DFT results

4H-silicon carbide (P6_3mc, no. 186), defect pair of a scandium-on-silicon substitution and antisite silicon on the carbon sublattice, 4H polytype, charge +3, on the Si site with 4 C at 1.88 to 1.89 Å and the C site with 4 Si at 1.89 Å, atom: Si with 4 C at 1.82 to 1.91 Å, 1 Sc at 2.30 Å and 3 Si at 2.40 to 2.44 Å, part of the defect; r²SCAN; ground-state Bader charge of Si: 2.71 e
silicon (100) surface (2×1) whose dimers each carry one hydrogen atom and one NH2 group, with all the groups on the same side of the row, surface Si atom (bonded to N and 2 Si, and to F of the adsorbate; 1.7 Å below the adsorbate-free surface's top heavy atom) beside reacted SF6 (split into F4S (with no bond to the surface) and 2 × F (on Si)), surface coverage 0.85 nm⁻²; r2SCAN on r2SCAN+rVV10 geometries (remark: other products may be lower); ground-state Bader charge of Si: 1.50 e; Bader charge on Si in the core-hole state, including the charge of the hole: 0.74 e
clean Si0.5Ge0.5(100)-p(2×2) with buckled dimers, surface Si atom (bonded to Si and 2 Ge, and to N of the adsorbate; 0.4 Å below the adsorbate-free surface's top heavy atom) beside reacted trisilylamine (split into SiH3 (on Ge) and H6NSi2 (on Si)), surface coverage 0.82 nm⁻²; r2SCAN on r2SCAN+rVV10 geometries (remark: one random arrangement of the alloy; other products may be lower); ground-state Bader charge of Si: 0.99 e; Bader charge on Si in the core-hole state, including the charge of the hole: 0.13 e
amorphous Al2O3 between TaN(001) electrodes with 4.8 more O per nm², added Si atom (bonded to 4 O at 1.62 to 1.72 Å; 2.9 Å into the amorphous Al2O3 from the electrode's outer plane) at Si on Al's site (2.9 Å into the amorphous Al2O3 from the electrode's outer plane) in a stack; r²SCAN (remark: one small model of the interface; the stack has a lower, rebuilt form); ground-state Bader charge of Si: 3.30 e; screening charge (electrons gained) on the core-hole atom in bands within roughly 1 eV of EF: 0.01
bare β-Si3N4(10-10), surface Si atom (bonded to 3 N, and to C of the adsorbate; 0.3 Å above the adsorbate-free surface's top heavy atom) beside reacted aniline (split into C6H6N (on Si) and H (on N)), coverage 0.76 per nm²; r2SCAN on r2SCAN+rVV10 geometries (remark: other products may be lower); ground-state Bader charge of Si: 2.96 e; Bader charge on Si in the core-hole state, including the charge of the hole: 2.69 e
gallium(III) phosphide (GaP), defect pair of an oxygen-on-phosphorus substitution and a silicon-on-gallium substitution, charge 0, atom: Si with 1 O at 1.62 Å and 3 P at 2.26 to 2.37 Å, part of the defect; r²SCAN; ground-state Bader charge of Si: 2.35 e
hafnon (hafnium orthosilicate), defect pair of a nitrogen-on-oxygen substitution and antisite silicon on the hafnium sublattice, charge +3, atom: Si with 4 O at 1.65 to 1.98 Å and 1 N at 1.85 Å, part of the defect; r²SCAN; ground-state Bader charge of Si: 3.17 e; Bader charge difference Δq of Si (defective minus pristine crystal): -0.02 e
Ru(0001), with a quarter layer of O in hcp hollows (2×2), Si atom (bonded to 3 O and C) of intact adsorbed (3-aminopropyl)triethoxysilane, coverage 0.57 per nm²; r2SCAN on r2SCAN+rVV10 geometries; ground-state Bader charge of Si: 3.07 e; Bader charge on Si in the core-hole state, including the charge of the hole: 2.86 e; extra electrons in the adsorbate's Bader volumes with the core hole relative to the ground state (overestimate of charge transfer): 0.34
α-cristobalite SiO2(101) surface with 2.4 OSi(CH3)3 and 2.4 OH groups per nm², surface Si atom (bonded to O and 2 C, and to S of the adsorbate; 1.4 Å below the adsorbate-free surface's top heavy atom) beside reacted atomic S (turned into CH3S (with CH3 from the slab, on Si)), surface coverage 0.61 nm⁻²; r2SCAN on r2SCAN+rVV10 geometries (remark: one of several forms of this termination; other products may be lower); ground-state Bader charge of Si: 2.85 e; Bader charge on Si in the core-hole state, including the charge of the hole: 1.99 e
p(2×2) asymmetric-dimer reconstruction of clean Ge(100), Si atom (bonded to O and 3 C) of intact adsorbed SiMe3(OMe), surface coverage 0.78 nm⁻²; r2SCAN on r2SCAN+rVV10 geometries; ground-state Bader charge of Si: 2.89 e; Bader charge on Si in the core-hole state, including the charge of the hole: 2.11 e; extra electrons in the adsorbate's Bader volumes with the core hole relative to the ground state (overestimate of charge transfer): 0.16
zinc-blende boron nitride, defect pair of a carbon-on-boron substitution and a silicon-on-boron substitution, charge 0, atom: Si with 4 N at 1.69 to 1.77 Å and 1 C at 1.87 Å, part of the defect; r²SCAN; ground-state Bader charge of Si: 3.08 e
pristine AlN (10-10) facet, Si atom (in C5H16NSi2; bonded to N and 3 C) of reacted SiMe3(NHSiMe3) (split into C5H16NSi2 (on Al and N) and CH3 (on Al)), surface coverage 0.59 nm⁻²; r2SCAN on r2SCAN+rVV10 geometries (remark: other products may be lower); ground-state Bader charge of Si: 2.84 e; Bader charge on Si in the core-hole state, including the charge of the hole: 2.03 e; extra electrons in the adsorbate's Bader volumes with the core hole relative to the ground state (overestimate of charge transfer): 0.13